Simulation summary

- HCl adsorbed on AlN(10-10) with one NH2 on each top Al and one H on each top N, intact molecule, surface coverage 1.08 nm^-2: rev-vdW-DF2//r2SCAN+rVV10 (remark: not checked against measurements; at best metastable, as a reacted form is lower in r2SCAN+rVV10) binding energy to the surface (negative if bound) -0.16 eV
- amorphous In-Ga-Zn oxide (In:Ga:Zn = 1:1:2), Ga atom (bonded to 4 O; 3.76 Å from the defect) at an O vacancy holding one H (charge +1; as H on metal; the missing O was bonded to 1 In, 1 Ga and 2 Zn; nearest metals Zn at 1.9 Å, Zn at 1.9 Å, In at 2.3 Å, Ga at 2.9 Å and Ga at 3.6 Å): r²SCAN (remark: not checked against measurements; a learned potential made the glass; without the cell's charged background, about 0.2 eV higher per unit of positive charge; with the core hole its sign may differ) initial-state Ga 1s core-level binding energy shift relative to the Ga average in the defect-free film -0.13 eV, change in the atom's initial-state Ga 1s binding energy on introducing the defect -0.05 eV
- isolated neutral N–Ge atom pair, most stable electronic state found, E = 0 for the dissociated atoms: scalar-relativistic ωB97M-V (remark: not checked against measurements) potential energy of interaction with the atoms 0.4 Å apart 889.0 eV, potential energy of interaction with the atoms 0.45 Å apart 627.1 eV, potential energy of interaction with the atoms 0.5 Å apart 452.5 eV, potential energy of interaction with the atoms 0.6 Å apart 251.0 eV, potential energy of interaction with the atoms 0.7 Å apart 148.6 eV, potential energy of interaction with the atoms 0.8 Å apart 90.60 eV
- amorphous Ga-Zn-O with Ga:Zn = 5:1, O atom (bonded to 3 Ga and 1 Zn; 2.53 Å from the defect) at an O vacancy holding one H (charge +1; as H on metal; the missing O was bonded to 3 Ga; nearest metals Ga at 1.8 Å, Ga at 2.2 Å, Ga at 2.4 Å, Ga at 3.3 Å and Ga at 3.5 Å): HSE06 on r2SCAN geometries (remark: such values missed their lab check; a learned potential made the glass) ¹⁷O quadrupole coupling C_Q (eQV_zz/h) 4.36 MHz
- Bi-doped Ge (Fd-3m, 2.0×10²⁰ cm⁻³, 0.463 at.% substitutional Bi), periodic dopants in charge state q = 0, undoped lattice parameters from r2SCAN, w/o SOC, CB edge taken as Ec(L): LAK on r2SCAN geometries (remark: not checked against measurements) Γ-valley energy relative to the conduction band minimum in the undoped host 0.032 eV, Γ-valley energy relative to the conduction band edge (doped minus undoped) -0.016 eV, CBM-referenced energy of the pristine host's conduction valley at 0.81 of the Γ→X path 0.301 eV, doping-induced change in the Δ-valley energy (k = 0.81 ΓX) relative to the conduction band edge -0.005 eV
- amorphous HfO2 with 6.7 F per nm², reaction Hf* + 4 F* + 2 SiBr4(g) → Hf vacancy + HfF2Br2(g) + 2 SiFBr3(g) at a top Hf atom (originally bonded to 5 F and 1 O), 1.19 nm² cell: HSE06-D3(BJ)//r2SCAN+rVV10 (remark: r2SCAN+rVV10 missed its lab check on which materials etch; one patch of a glass that a learned potential made; the surface is metastable, as it has a lower form) energy change of the overall reaction per etched atom 3.39 eV
- wurtzite AlN co-doped with Mg (16.7% of cation sites) and Ti (16.7% of cation sites), stress-free, single Al32Mg8Ti8N48 special quasirandom structure, collective polarization reversal through the hexagonal-BN-like intermediate: GGA-PBEsol (remark: the same calculation in r2SCAN+rVV10 missed its lab check; real films switch at far lower fields) Ec (intrinsic, max. path slope, forward) 12.3 MV/cm, intrinsic Ec from the steepest slope of the path (backward) 12.0 MV/cm
- cyclo[CCCHCHCH] adsorbed on Mo(111): optB88-vdW//rev-vdW-DF2 (remark: the same calculation in rev-vdW-DF2 missed its lab check) formation energy referenced to gas-phase CH4 and H2 4.12 eV
- reaction Ir(MeCp)(cod)(g) + 75/4 O2(g) → Ir(s) + 14 CO2(g) + 19/2 H2O(g), cod: 1,5-cyclooctadiene: ωB97M(2) with measured sublimation enthalpies (remark: the same calculation in ωB97M-V missed its lab check) reaction enthalpy ΔH at T = 298 K -80.44 eV
- amorphous phase of In-Ga-Zn-O with 3:1:2 cation stoichiometry, O atom (bonded to 3 In and 1 Ga; 3.26 Å from the defect) at an O vacancy (charge +2; the missing O was bonded to 1 In, 1 Ga and 2 Zn; nearest metals Zn at 2.3 Å, In at 2.7 Å, Zn at 2.7 Å, Ga at 2.9 Å and Ga at 3.3 Å): r²SCAN (remark: not checked against measurements; a learned potential made the glass; without the cell's charged background, about 0.2 eV higher per unit of positive charge; with the core hole its sign may differ) initial-state O 1s core-level binding energy shift relative to the O average in the defect-free film 0.21 eV, change in the atom's initial-state O 1s binding energy on introducing the defect -0.12 eV
- the reaction MoOI4* → MoI4* + O* on Si-terminated tetragonal MoSi2(112): optB88-vdW//rev-vdW-DF2 (remark: this method puts whole depositions too far uphill; the surface itself rearranges) reaction energy for separately adsorbed reactants and products -0.21 eV
- bare TiN(100), reaction Si(nPr)Cl3 → Si(nPr)Cl2* + Cl* (Si(nPr)Cl3 = trichloro(propyl)silane), 1.16 nm² cell: r2SCAN+rVV10 (remark: not checked against measurements) energy change of reaction from isolated reactants to adsorbed products -2.10 eV
- HfO2 on SiO2/Si(001), O atom (bonded to 1 Si at 1.71 Å and 3 Hf at 2.27 to 2.33 Å; 2.0 Å into the amorphous HfO2 from the SiO2/HfO2 interface nearest the channel's upper face) in a stack: PBEsol ΔSCF on HSE06 geometries (remark: atoms' shifts narrowly missed their lab check; one small model of the interface; a final state kept from drawing electrons into an empty level; includes this model's interface dipole) ΔBE(O 1s) vs. the interior mean of the a-SiO2 on the channel's top surface -0.27 eV, initial-state O 1s CLS vs. the mean line inside a-SiO2 on the upper channel face 0.60 eV, core-hole relaxation part of the O 1s chemical shift with respect to the interior average of the amorphous SiO2 on the channel's upper surface -0.87 eV
- the gas-phase reaction TiH(NMe2)3 → Ti(NMe2)2 + HNMe2: r2SCAN-D4//PBE0-D3(BJ) (remark: not checked against measurements) ΔH(298 K) of reaction 255.2 kJ mol⁻¹
- the gas-phase dissociation ZnCl(OSiH3)⁻ → ZnCl + SiH3O⁻: ωB97M-V//ωB97X-D3(BJ) (remark: not checked against measurements) fragmentation energy at 0 K 2.21 eV
- O interstitial in amorphous In-Ga-O (In:Ga = 2:1), at a site where it rests at charge 0 as a peroxide ion, with O bonded to In at 2.26 Å, In at 2.35 Å, and O bonded to Ga at 1.93 Å, In at 2.21 Å, In at 2.40 Å, Fermi level at the conduction band minimum, against ½O2: HISS (remark: a learned potential made the glass; not checked against measurements, and a related check on crystals missed; one site in one model; includes a lasting rearrangement of the glass) E_form, charge state -2 -2.30 eV
- the Σ29 (423)[11-2] symmetric tilt grain boundary in diamond-cubic Ge: HSE (remark: not checked against measurements; a lower structure may exist; the work of separation may be too high; may not be converged; may depend on the cell's size) work of separation 1.74 J/m2
- amorphous TiO2 with 4.1 OH per nm², reaction MoCl5 → MoCl4* + Cl* at a full inhibitor layer of ethanol (bound by EtOH + OH* → C2H5O* + H2O; 4.1 per nm²), less one molecule per cell,, 1.46 nm² cell: rev-vdW-DF2//r2SCAN+rVV10 (remark: not checked against measurements; one patch of a glass that a learned potential made) energy change of reaction from isolated reactants to adsorbed products -1.77 eV
- a 5-atom Ta cluster on Ti(0001), lowest form found, unreacted with the surface: RPBE (remark: the same calculation in r2SCAN+rVV10 missed its lab check; the slab's magnetism may be an artefact) binding energy per atom relative to isolated adatoms (positive = bound) 1.07 eV, energy cost of splitting off one atom as an isolated adatom 1.28 eV, E_f/atom, referenced to the bulk metal 0.88 eV, cohesive energy per atom of the adsorbed cluster, including its bonding to the surface, vs. free atoms (positive = bound) 6.59 eV, E_3 + E_2 − EN (adsorbed clusters, N the total number of atoms) 1.46 eV
- one Ti atom on free-standing monolayer 1H-MoSe2 with one Mo vacancy: RPBE on r2SCAN+rVV10 geometries (remark: the same calculation in r2SCAN+rVV10 missed its lab check) E_bind at the most favourable binding site, free-atom reference, positive when bound 10.66 eV, energy at the most stable site relative to an adatom on the pristine sheet -9.07 eV
- Nb3Ni2Si [Fd-3m], r2SCAN structure: PBEsol + Boltzmann transport with a constant mean free path (remark: the same calculation in r2SCAN missed its lab check; may not be converged) apparent charge-carrier density from the modulus of the mean Hall constant at 295 K 1.01 ×10²² cm⁻³, μ_Hall/ℓ (T = 295 K, MFP ℓ in nm) 2.44 cm2/V·s
- copper dialuminide (CuAl2) [I4/mcm, tetragonal], free-standing [001] nanowire (d = 1.91 nm), 96 atoms per unit cell, composition Al64Cu32, T = 300 K, transport along the wire axis: RPBE on rescaled r2SCAN geometries (remark: not checked against measurements; the k-mesh may miscount a channel) ballistic Landauer conductance at μ − EF = -0.2 eV 20.2 G₀, ballistic Landauer conductance at μ − EF = -0.1 eV 21.8 G₀, ballistic Landauer conductance at μ − EF = +0.1 eV 29.1 G₀, ballistic Landauer conductance at μ − EF = +0.2 eV 25.7 G₀
- bare Co(0001) surface, Si atom (in Cl2Si; bonded to 2 Cl, and to 3 Co of the surface) of reacted Si2Cl6 (split into Cl3Si2 (on Co) and 3 × Cl (on Co)), at a coverage of 1.19/nm²: PBEsol ΔSCF on r2SCAN+rVV10 geometries (remark: its lab check passed, but had no case like this; other products may be lower) BE(Si 2p3/2) relative to the Fermi edge with single-line experimental calibration 100.73 eV
- Mg-doped InAs (F-43m, 5.6×10²⁰ cm⁻³, 3.12% of In sites substituted), ordered neutral dopants, r2SCAN+rVV10 lattice parameters of the pristine host, spin-orbit coupling neglected: r²SCAN (remark: not checked against measurements) rms hole–defect scattering matrix element of the dopant multiplied by supercell volume Ω, for q = 0.52 Å⁻¹ at 0.24 eV from the valence band maximum 15 eV Å³